At the DD-PBE0 on r²SCAN geometries level, interstitial Cu in low-density vitreous SiO<sub>2</sub> (net charge +2, Fermi energy at midgap, cell average over ground-state sites) (remark: not checked against measurements; the glass is a bond-switching model) shows a solution energy (against a free Cu atom) of -0.02 eV.
At the r²SCAN+rVV10 level, one CO molecule in OSG (SiCOH) with one methyl group per three Si atoms (modeled as Si<sub>30</sub>C<sub>10</sub>O<sub>55</sub>H<sub>30</sub>) (guest in the most stable position of one cell, its centre 2.81 Å from the nearest atom of the empty glass, nearest guest–host pair C–H at 2.87 Å) (remark: not checked against measurements; the glass is a bond-switching model) shows a solution energy (from the free gas, negative if bound) of -0.26 eV and a zero-point correction to the solution energy of 0.02 eV.
According to DD-PBE0 on r²SCAN geometries, an extra Rh atom in amorphous HfSiO4 (charge 0, mean over cells' lowest sites) (remark: not checked against measurements; a learned potential made the glass) has a solution energy (against a free Rh atom) of -1.97 eV.
According to r2SCAN meta-GGA, an extra Sr atom in organosilicate glass (SiCOH) with two methyl groups to three Si (charge 0, mean over cells' lowest sites) (remark: not checked against measurements; the glass is a bond-switching model) has a solution energy (against bulk Sr) of -0.07 eV and a solution energy (against a free Sr atom) of -1.90 eV.